ordered Cs₀.₇₅K₀.₂₅NaSe₀.₅Te₀.₅ (space group I4mm, tetragonal)
functional: PET-OMat-S (machine-learned potential)
Voigt–Reuss–Hill shear modulus: 8.01 GPa
E_Hill: 20.41 GPa
highest Γ-point phonon frequency of the simulation cell: 190.9 cm⁻¹
ΔE_mix vs. P4mm K₂Na₂SeTe and P4mm Cs₂Na₂SeTe: 4.896 meV/atom
Poisson's ratio from the Hill-averaged bulk and shear moduli: 0.273
polycrystalline P-wave velocity: 2.699 km/s

C₆TaV₅ (space group C2/m, monoclinic)
functional: PBEsol
DOS within ~0.4 eV of E_F: 0.536 states/eV per atom

In₃S₆Sc(010) slab (space group P2₁/m, monoclinic), 3.8 Å thick layer
functional: HSE06
computed band gap: 2.6 eV

Pt₃U(0001) slab (space group P6₃/mmc, hexagonal), 7.4 Å thick layer
functional: PBEsol+SOC
remark: doubtful
DOS within ~0.2 eV of E_F: 1.724 states/eV per atom
max. atomic spin moment m_s: 1.262 Bohr magnetons
maximum magnitude of the site-projected orbital moment: 1.628 Bohr magnetons

Al₅Co₂Ni (space group R-3m, rhombohedral)
functional: MACE-MPA-0 (machine-learned potential)
E_form: 0.0 eV per atom

Cd₂Hg₂S₃Se₃Zn₂ (space group Cm, monoclinic)
functional: r2SCAN
direction-averaged hole mass m_h (harmonic mean): 0.215 mₑ
median photon energy hν for optical transitions: 5.200 eV
ΔE_mix vs. Cm Cd₂Hg₄S₃Se₃ and Cm Cd₂Zn₄S₃Se₃: 13.01 meV/atom

CuInMg₄(010) slab (space group C2/c, monoclinic), 12.4 Å thick layer
functional: GAM
remark: doubtful: it includes the strain energy of another functional's geometry
surface energy σ: 0.7 J/m^2

HfZr3Pd2 (space group P4mm), (110) surface, 9.3 Å film
functional: PBEsol
DOS within ~0.2 eV of E_F: 1.112 states/eV per atom